MACE-MPA-0 (machine-learned potential) predicts that LaGdO<sub>2</sub>S in P3m1 (under uniaxial strain of -3% in the [11-20] direction) has a strain energy per atom of 6.765 meV atom⁻¹ and a uniaxial tensile stress (negative in compression) of -3.889 GPa.

PBEsol gives Na4Br3Cl in Pm-3m a unit-cell parameter a of 5.862 Å, a ρ of 3.027 g/cm^3, a mean nearest-neighbour (NN) spacing of 2.931 Å, a shortest Na–neighbor distance in the first coordination shell of 2.931 Å and a longest center-to-vertex distance in the Na coordination polyhedron of 2.931 Å.

PBEsol gives Hf<sub>5</sub>CuSn<sub>3</sub> in P6<sub>3</sub>/mcm (+2.4% axial strain along [0001] at fixed cross-section) a mean nearest-neighbour (NN) spacing of 2.805 Å, a shortest Hf–neighbor distance in the first coordination shell of 2.663 Å and a longest center-to-vertex distance in the Hf coordination polyhedron of 3.129 Å.

Experiment gives unstrained SiC (alpha, wurtzite, P63mc) a hole mass of 1 m_e (300 K). GFN1-xTB (tight binding) predicts that 21R-carborundum (-1% biaxial strain parallel to (0001)) has a directionally averaged hole effective mass (harmonic mean) of 1.014 m_0, a strain energy per atom of 3.533 meV atom⁻¹ and a mean biaxial stress (tension positive) of -5.092 GPa.